transition-state theory on RPBE with PBEsol's prefactor run on stepped Rh(100) surface with a single Bi adatom at a close-packed step (remark: the same calculation in r2SCAN+rVV10 missed its lab check on barriers; the prefactor is assumed, and may be tenfold off) finished: step-edge exchange rate per path for adatom descent at 25 °C = 9.4e-12 s⁻¹, step-edge exchange rate per path for adatom descent at 100 °C = 4.5e-07 s⁻¹, step-edge exchange rate per path for adatom descent at 250 °C = 0.098 s⁻¹, step-edge exchange rate per path for adatom descent at 400 °C = 89 s⁻¹
transition-state theory on RPBE with PBEsol's prefactor run on isolated Sb atom adsorbed at the B-type ledge of Ru(0001) (triangular microfacet geometry) (remark: the same calculation in r2SCAN+rVV10 missed its lab check on barriers; the prefactor is assumed, and may be tenfold off) finished: step-edge exchange rate per path for adatom descent at 25 °C = 0.00038 s⁻¹, step-edge exchange rate per path for adatom descent at 100 °C = 0.54 s⁻¹, step-edge exchange rate per path for adatom descent at 250 °C = 2100 s⁻¹, step-edge exchange rate per path for adatom descent at 400 °C = 210000 s⁻¹